DFT results

[PBEsol, with the gap widened to HSE06's] CoSbS (P2₁3): optical dielectric constant ε_∞ with the gap opened to match HSE06 = 20.4, total (electronic + ionic) dielectric constant with the gap shifted to that of HSE06 = 30.6
[PBEsol, with the gap widened to HSE06's] AcAlO₃ (Pm3̄m): optical dielectric constant ε_∞ with the gap opened to match HSE06 = 4.0, total (electronic + ionic) dielectric constant with the gap shifted to that of HSE06 = 25.1